At the AM05 level, Al substituting for Sn in Ag2CuSnS4 [I-4] (1 in 4) (remark: doubtful: it includes the strain energy of another functional's geometry) shows a substitution energy of -0.90 eV.
At the HSE06 level, a substitutional manganese impurity at the zinc site (Mn_Zn) in lithium niobate-type ZnGeO3 (1 out of 8) shows a substitution energy of -0.76 eV.